Zn6Se5S [P31m, #157] was studied in GGA-PBEsol, where its bulk modulus equals 67 GPa.